Simulation summary

## wolframite-type manganese molybdate (P2/c), -2.25% (001) biaxial strain
DFT-r2SCAN results
magnetization M: 0.8 μB per atom

## rhombohedral MnAuO₂ (R3̄m), in the AuCoO₂ lattice
DFT-r2SCAN results
magnetization M: 1.0 μB per atom

## tetragonal Ir₆CrV (P4/mmm)
DFT-r2SCAN results
magnetization M: 0.2 μB per atom

## U3Si2B2 (I4/mmm)
PBEsol+SOC results
magnetization M: 0.1 μB per atom

## rhombohedral NbFeO₃ (R3̄c)
v2-sregTM results
magnetization M: 0.6 μB per atom

## InMn4NiSe8 (F-43m)
PBEsol+SOC results
magnetization M: 1.0 μB per atom

## cubic Cu₄AuU (F4̄3m)
DFT-HSE06 results
magnetization M: 0.3 μB per atom

## triclinic C₁₀H₂₄Cu₂N₄O₈ (P1̄)
HSE06+D3(BJ) results
remark: not the ground state
magnetization M: 0.0 μB per atom

## L12 Pt₃Pu
r2SCAN+SOC results
remark: doubtful
magnetization M: 1.0 μB per atom

## W3VCrN5 (R3m), at 3 GPa
DFT-PBEsol results
remark: not the ground state
magnetization M: 0.3 μB per atom

## tetragonal Ir₃FeMn₄ (I4/mmm)
DFT (LDA) results
magnetization M: 1.8 μB per atom

## HfFe2O (Cmmm), spins parallel
DFT-PBEsol results
magnetization M: 1.3 μB per atom

## monoclinic AlGa₂Co₆ (C2/m)
HSEsol results
magnetization M: 1.1 μB per atom

## orthorhombic Ni₂PdPtCo₄ (Cmmm), at p = 10 GPa
vdW-DF-cx results
magnetization M: 1.1 μB per atom

## UIrSi (Pnma)
DFT (LDA) results
magnetization M: 0.3 μB per atom

## Fe4CoNi15 (P4/mmm), -1% uniaxial strain along [110]
DFT-HSE06 results
magnetization M: 1.4 μB per atom

## orthorhombic Ru₄OsCrTi₆ (Immm)
DFT-r2SCAN results
magnetization M: 0.1 μB per atom

## hexagonal GaFe₂La (P6₃/mmc)
DFT-HSE06 results
magnetization M: 1.3 μB per atom

## trigonal Ag₃Pt₆Rh (P3m1)
DFT-PBEsol results
magnetization M: 0.0 μB per atom

## CrCu2ZnN (P4/mmm), -4.5% biaxial strain in the (001) plane, other dimensions held
DFT-r2SCAN results
magnetization M: 0.6 μB per atom

## C30H16N9 (P-1), at 1 GPa
rVV10 results
magnetization M: 0.0 μB per atom

## tetragonal CuCoLa₂Mg (P4/mmm), in the MgLa₂CoAg lattice
mBEEF results
magnetization M: 0.0 μB per atom

## hexagonal Mn₃Ge (P6₃/mmc), [0001] axis strained uniaxially by -0.75%
MS-PBEl results
magnetization M: 2.4 μB per atom
lab value: unstrained Mn3Ge (D0_22, I4/mmm): saturation moment per atom 0.23 μB (298 K, composition Mn3.4Ge)

## tetragonal FeTlAg₂S₄ (I4̄), in the Ag₂TlInS₄ lattice
DFT-HSE06 results
magnetization M: 0.6 μB per atom